Calculated properties

formula; space group; case; theory; remark; result
tungsten carbide; P-6m2; WC-type, [0001] tension under a constant hydrostatic pressure of 4 GPa, other stress components relaxed, stress and strain relative to the hydrostatic state; r²SCAN; -; "strain enthalpy at 1% tensile strain 3.1 meV per atom; strain enthalpy at 2.5% tensile strain 18.5 meV per atom; strain enthalpy at 5% tensile strain 70.6 meV per atom; strain enthalpy at 7.5% tensile strain 151.0 meV per atom; strain enthalpy at 10% tensile strain 255.4 meV per atom; strain enthalpy at 12.5% tensile strain 379.8 meV per atom"
nickel monoaluminide; Pm-3m; stretched along [100] with all other stress components relaxed to a constant 2 GPa hydrostatic tension, stress and strain in excess of their hydrostatic values; r²SCAN; -; "strain enthalpy at 15% tensile strain 54.7 meV per atom; strain enthalpy at 17.5% tensile strain 70.4 meV per atom; strain enthalpy at 20% tensile strain 87.6 meV per atom; strain enthalpy at 22.5% tensile strain 106.5 meV per atom; strain enthalpy at 25% tensile strain 127.1 meV per atom; strain enthalpy at 27.5% tensile strain 150.6 meV per atom"
InAs; F-43m; under a constant hydrostatic pressure of 8 GPa, in shear on (111) along [11-2], other stresses relaxed, stress and strain counted from the hydrostatic state; r²SCAN; -; "enthalpy of deformation (1.4% strain in shear) 0.3 meV per atom; enthalpy of deformation (3.5% strain in shear) 1.9 meV per atom; enthalpy of deformation (7% strain in shear) 7.2 meV per atom; enthalpy of deformation (10.5% strain in shear) 15.4 meV per atom; enthalpy of deformation (14% strain in shear) 25.7 meV per atom; enthalpy of deformation (17.5% strain in shear) 37.6 meV per atom"
scandium trialuminide; Pm-3m; L1_2, 8 GPa constant pressure, tensile load along [100], other stress components relaxed, stress and strain referenced to the state under pressure; r²SCAN; past the first instability in r2SCAN; "strain enthalpy at 32.5% tensile strain 594.1 meV per atom; strain enthalpy at 35% tensile strain 653.9 meV per atom; strain enthalpy at 37.5% tensile strain 713.0 meV per atom; strain enthalpy at 40% tensile strain 771.8 meV per atom; strain enthalpy at 42.5% tensile strain 830.2 meV per atom; strain enthalpy at 45% tensile strain 888.6 meV per atom"
silicon carbide; F-43m; stretched along [100] with all other stress components relaxed to a constant 2 GPa hydrostatic tension, stress and strain in excess of their hydrostatic values; r²SCAN; -; "strain enthalpy at 30% tensile strain 983.5 meV per atom; strain enthalpy at 32.5% tensile strain 1132.1 meV per atom; strain enthalpy at 35% tensile strain 1283.5 meV per atom; strain enthalpy at 37.5% tensile strain 1434.7 meV per atom; strain enthalpy at 40% tensile strain 1582.8 meV per atom"
tantalum trialuminide; I4/mmm; D022 structure, shear on (001) along [010] at a constant hydrostatic tension of 2 GPa, all other stress components relaxed, stress and strain measured from the hydrostatic state; r²SCAN; -; "enthalpy of deformation (1.4% strain in shear) 1.1 meV per atom; enthalpy of deformation (3.5% strain in shear) 6.7 meV per atom; enthalpy of deformation (7% strain in shear) 26.5 meV per atom; enthalpy of deformation (10.5% strain in shear) 58.2 meV per atom; enthalpy of deformation (14% strain in shear) 99.9 meV per atom; enthalpy of deformation (17.5% strain in shear) 149.4 meV per atom"